{"compound": "the gas-phase dissociation TeBr2 → TeBr + Br", "method": "ωB97M-V//ωB97X-D3(BJ)", "remark": "not checked against measurements", "bond strength (BDE, 0 K) [eV]": 1.93}
{"compound": "CuAu-I ordered GaInAs₂", "system": "As_Ga center, In and Ga in alternate (001) planes (the real alloy is mostly random), charge 0, atom: Ga with 4 As at 2.44 to 2.48 Å, 4.3 Å from the defect", "method": "PBEsol ΔSCF on r2SCAN geometries", "remark": "such values missed their lab check, which had only other elements; one k-point can split like atoms by about 0.3 eV", "Ga 2p XPS chemical shift relative to the defect-free host [eV]": -0.08}
{"compound": "Me2AlCl on F-terminated Si(111) (one F per top-layer Si atom)", "system": "coverage 0.87 per nm², intact", "method": "rev-vdW-DF2//r2SCAN+rVV10", "remark": "not checked against measurements; an idealized termination; counts from the monomer, though the vapour can be largely dimers; at best metastable, as a reacted form is lower in r2SCAN+rVV10", "electronic adsorption energy ΔE_ads, exothermic negative [eV]": -0.39}
{"compound": "CO adsorbed on the Ru(0001) surface precovered with 5.9 × 10^14 O atoms/cm²", "system": "1.02 nm² cell", "method": "rev-vdW-DF2", "smallest bond length between C of the adsorbate and Ru of the surface [angstrom]": 1.91, "d(C–O) in the adsorbate [angstrom]": 1.15}